First-principles data

CdI2-type FeI2, atomically thin sheet, thickness of 2 layers by r²SCAN+rVV10 => N(E) within ~0.2 eV of E_F 0.888 states/eV per atom, spin polarisation of the electronic states near the Fermi level -100 %, largest atomic spin magnetic moment 3.506 μB